Simulation summary

When Cu2InAlTe4 in I-42m is calculated with HSE06+D3, the calculated band gap Eg is 1.31 eV.
When the Y8Zr4Co5Al (010) surface in Immm, no. 71 is calculated with r2SCAN (remark: on (010), C next to Zr, H to Co and Zr), the energy of dissociatively adsorbed CH4 with adjacent fragments, using the r²SCAN functional is -1.12 eV.
When ordered Mg0.25Zn0.75As in P21, no. 4 is calculated with HSE06, the calculated minimum direct band gap is 1.14 eV and the calculated fundamental gap including spin–orbit effects is 0.85 eV.
When the LiSr3AlAs2Se2 (10-2) surface in P2/m, no. 10 is calculated with r2SCAN+rVV10, the surface energy γ is 0.66 J/m².
When Se2S7 in P3121, no. 152 is calculated with r2SCAN+rVV10, the mean atomic volume is 27.7 Å³/atom.
When CsLiAl2Te2S2 in C2/m is calculated with r2SCAN+rVV10, the mean atomic volume is 29.5 Å³/atom.
We ran r2SCAN on the (20-21) surface of YZr2 in P6/mmm and found that its work function φ is 2.96 eV.
When Ni26Rh2Pt49Cd in P3, no. 143 is calculated with r2SCAN, the mean atomic volume is 14.1 Å³/atom.
We ran r2SCAN+rVV10 on ZnIn2GeN4 in P-42m and found that its mean atomic volume is 13.2 Å³/atom.
When the Zr4CN3 (01-18) surface in R-3m, no. 166 is calculated with the study of adsorption in BEEF-vdW (on RPBE's structures), the BEEF-vdW ensemble spread of the H* binding energy is 0.22 eV, the BEEF-vdW ensemble spread of the N* binding energy is 0.13 eV and the BEEF-vdW error estimate for the adsorption energy of hydrogen relative to that of nitrogen is 0.26 eV.
We ran r2SCAN on MgBeSi2N4 in Pc and found that its ρ_calc is 3.19 g/cm3, its formation energy with respect to competing phases is 41 meV/atom and its atomization energy per atom is 5.59 eV/atom.
We ran r2SCAN on Cs2InGaF6 in Fm-3m and found that its calculated band gap Eg is 4.23 eV.
We ran r2SCAN+D4 on AlGeS in R-3m, no. 166 and found that its ρ_calc is 3.29 g/cm3 and its formation energy with respect to competing phases is 66 meV/atom.
When Na2NiO3 in Fddd, no. 70 is calculated with r2SCAN+U, the shear modulus μ is 82 GPa and the elastic modulus (E) is 200 GPa.
We ran r2SCAN on LaBeB5 in P4mm, no. 99 and found that its bulk modulus K is 147 GPa.
When CuAl3PN5 in C2221, no. 20 is calculated with r2SCAN, the bulk modulus K is 218 GPa.